First-principles data

We ran DFT (r2SCAN) on Au<sub>2</sub>CuSn intermetallic in R3m and found that its lowest optical-branch frequency at the BZ center (negative for an imaginary mode) is 73.85 cm⁻¹.